DFT results

When BeMg₃Se₂Te₂ (space group Pmm2) is calculated with r2SCAN+D3(BJ) (remark: without LO-TO splitting), the maximum zone-center phonon frequency (no LO-TO splitting) is 461 cm^-1. When KNaZn2P2 (space group P4mm) (on the lattice of RbNaZn2P2) is calculated with PET-OMat-S (machine-learned potential) (remark: without LO-TO splitting), the maximum zone-center phonon frequency (no LO-TO splitting) is 279 cm^-1. We ran r²SCAN on Sr2Y2AgAuSe6 (space group Amm2) (remark: without LO-TO splitting) and found that its maximum zone-center phonon frequency (no LO-TO splitting) is 191 cm^-1. When B2PSb (space group R3m) is calculated with BEEF-vdW (remark: without LO-TO splitting), the maximum zone-center phonon frequency (no LO-TO splitting) is 766 cm^-1. When ordered Ge₀.₂₅Si₀.₇₅C (space group P4̄m2) (-3% [001] uniaxial strain) is calculated with GGA-PBEsol (remark: without LO-TO splitting), the maximum zone-center phonon frequency (no LO-TO splitting) is 891 cm^-1. We ran r²SCAN on BaLa₂SnO₆ (space group R3) (remark: without LO-TO splitting) and found that its maximum zone-center phonon frequency (no LO-TO splitting) is 568 cm^-1. When PbCdSn₂Te₄ (space group P2/m) (-1.6% [001] uniaxial strain) is calculated with BEEF-vdW (remark: without LO-TO splitting), the maximum zone-center phonon frequency (no LO-TO splitting) is 109 cm^-1. When LiTaIrAl (space group F4̄3m) (pressure: 12 GPa) is calculated with PBEsol+D3(BJ)-ATM (remark: without LO-TO splitting), the maximum zone-center phonon frequency (no LO-TO splitting) is 500 cm^-1. We ran HSE06+D3 on LaHBrI (space group R3m) (pressure: 1 GPa) (remark: without LO-TO splitting) and found that its maximum zone-center phonon frequency (no LO-TO splitting) is 988 cm^-1. We ran HSE on Na₃LuCl₆ (space group R3) (remark: without LO-TO splitting) and found that its maximum zone-center phonon frequency (no LO-TO splitting) is 266 cm^-1. We ran GGA-PBEsol on WH (space group P6₃/mmc) ((0001) plane strained biaxially by -4.5%) (remark: without LO-TO splitting) and found that its maximum zone-center phonon frequency (no LO-TO splitting) is 1146 cm^-1. When Ti₃NbN₄ (space group Pm3̄m) is calculated with GAM (remark: without LO-TO splitting), the maximum zone-center phonon frequency (no LO-TO splitting) is 485 cm^-1. When Cu₆InSn (space group Fm3̄m) is calculated with GGA-PBEsol (remark: without LO-TO splitting), the maximum zone-center phonon frequency (no LO-TO splitting) is 229 cm^-1. When MnCuN (space group P4/nmm) (pressure: 12 GPa) is calculated with CHGNet 0.3.0 (machine-learned potential) (remark: without LO-TO splitting), the maximum zone-center phonon frequency (no LO-TO splitting) is 508 cm^-1. When Mn₃V₂O₈ (space group P1̄) is calculated with HSE (remark: without LO-TO splitting), the maximum zone-center phonon frequency (no LO-TO splitting) is 909 cm^-1. We ran r²SCAN on Rb₃K₃TeS₂Se₃ (space group R3) (+0.75% [11̄00] uniaxial strain) (remark: without LO-TO splitting) and found that its maximum zone-center phonon frequency (no LO-TO splitting) is 360 cm^-1.